First-principles data

| Formula | Space group | System | Method | Theoretical band gap [eV] |
|---|---|---|---|---|
| MnCu4Hg5 | P4/mmm | -2.4% biaxial strain in the (001) plane | r²SCAN+SOC | 0.0 |